Computed values

When monoclinic ZnCd2Te3 (C2, no. 5) is calculated with WC, the effective mass of electrons is 0.06 m_e.

We ran MACE-MPA-0+D3(BJ) (machine-learned potential) on H substituting for O (site 2 of 4) in YTaO4 (P21) (1 in 16) and found that its substitution energy E_sub is 4.72 eV.

We ran HSE06 on a 2D sheet of BiSbTe3 and found that its ionization potential is 5.55 eV.

We ran MACE-MPA-0+D3(BJ) (machine-learned potential) on the (010) surface of GaAl2P3 (Imm2) (11.6 Å film) and found that its surface formation energy is 1.11 J/m².